| compound | case | method | remark | result |
|---|---|---|---|---|
| Cu at the coincidence interface of Al(111) with Al2-terminated α-Al2O3(0001) | solute coverage 1 atom per 0.83 nm², 3:1 coincidence cell, 30° rotation, Al2O3 strained 2.8% and 2.8% | r²SCAN | this method missed its lab check; an idealized interface, with no sites tried inside the Al2O3; the interface's composition is only metastable; the fracture surfaces are metastable; the conductor would break within itself first | change in ideal work of separation per segregant atom, Rice-Wang thermodynamic model, segregant on the Al fracture surface (negative if embrittling) 0.10 eV; change in work of separation per unit area (solute on the Al fracture surface) 0.02 J/m² |
| Al at the Cu(111)/TiN(111) coincidence interface with N-terminated TiN | solute coverage 1 atom per 0.66 nm², 4:3 coincidence cell, 30° rotation, TiN strained -2.4% and -2.4% | RPBE | the same calculation in r2SCAN missed its lab check; an idealized interface, with no sites tried inside the TiN | free-surface minus interface segregation energy per solute atom (Rice-Wang, negative = embrittling), with the solute on the TiN fracture surface -0.35 eV |